Computed values

r2SCAN+U predicts that Sr2MnSi2O7 (P-42_1m) has a rms displacement along one axis at 298 K (Sr) of 0.094 Å, a rms displacement along one axis at 298 K (Mn) of 0.088 Å, a rms displacement along one axis at 298 K (Si) of 0.077 Å and a rms displacement along one axis at 298 K (O) of 0.104 Å.
r2SCAN gives CsNa3Li12Ge4O16 (I4/m) a rms displacement along one axis at 298 K (Cs) of 0.100 Å, a rms displacement along one axis at 298 K (Na) of 0.154 Å, a rms displacement along one axis at 298 K (Li) of 0.113 Å, a rms displacement along one axis at 298 K (Ge) of 0.074 Å and a rms displacement along one axis at 298 K (O) of 0.100 Å.
r2SCAN+U predicts that orthorhombic dysprosium ferrite has a rms displacement along one axis at 298 K (Dy) of 0.067 Å, a rms displacement along one axis at 298 K (Fe) of 0.062 Å and a rms displacement along one axis at 298 K (O) of 0.075 Å.
r2SCAN+rVV10 predicts that SrLaAsSe (R3m) has a rms displacement along one axis at 298 K (Sr) of 0.093 Å, a rms displacement along one axis at 298 K (La) of 0.084 Å, a rms displacement along one axis at 298 K (As) of 0.088 Å and a rms displacement along one axis at 298 K (Se) of 0.093 Å.
r2SCAN+rVV10 gives NbS2Br2 (P-1) a rms displacement along one axis at 298 K (Nb) of 0.092 Å, a rms displacement along one axis at 298 K (S) of 0.116 Å and a rms displacement along one axis at 298 K (Br) of 0.113 Å.
r2SCAN gives L12 TiZn3 (Pm-3m) a rms displacement along one axis at 298 K (Ti) of 0.072 Å and a rms displacement along one axis at 298 K (Zn) of 0.088 Å.
r2SCAN+rVV10 predicts that BaYAgTe2S (Cmcm) has a rms displacement along one axis at 298 K (Ag) of 0.126 Å, a rms displacement along one axis at 298 K (Ba) of 0.105 Å, a rms displacement along one axis at 298 K (Y) of 0.096 Å, a rms displacement along one axis at 298 K (Te) of 0.097 Å and a rms displacement along one axis at 298 K (S) of 0.100 Å.
r2SCAN+U gives K2TiF5 (Pnma) a rms displacement along one axis at 298 K (K) of 0.137 Å, a rms displacement along one axis at 298 K (Ti) of 0.094 Å and a rms displacement along one axis at 298 K (F) of 0.139 Å.